DFT results

Compound, Symmetry, Theory, Optical reflectivity R at 450 nm [%], Optical reflectivity R at 550 nm [%], Optical reflectivity R at 633 nm [%], Optical reflectivity R at 650 nm [%]
rhombohedral Sr2Ag6Ga3, "R-3c, no. 167", r2SCAN, 56, 63, 63, 63